First-principles data

r²SCAN+rVV10 predicts that polar orthorhombic (Pca21) Hf0.75Zr0.25O2 with Si on 3.12% of the cation sites (stress-free, one quasi-random Hf23Zr8SiO64 cell, uniform polarization reversal through the tetragonal structure) (remark: not checked against measurements; the tetragonal structure is distorted) has a ΔEsw (switching barrier) of 31.3 meV per formula unit, an energy difference between the reversed and initial states at fixed dopant positions of -2.1 meV per formula unit and a c-axis spontaneous polarization, half the polarization change on switching of 48.4 μC cm⁻².

harmonic transition-state theory on rev-vdW-DF2 gives the reaction Ti(Cp)* → Ti* + (Cp)* on Si/Ti-terminated Ti5Si3(0001) (remark: this method missed its lab check on barriers) a log10 of the forward rate constant in s⁻¹ at 200 °C of -0.8, a log10 of the forward rate constant in s⁻¹ at 300 °C of 1.5 and a log10 of the forward rate constant in s⁻¹ at 400 °C of 3.2.